Calculated properties

Compound	Space group	Theory	Surface energy [J/m2]
(011)-oriented Sc₂Zr₂GeO₆(BO₃)₂ surface	C2, No. 5	r2SCAN	1.20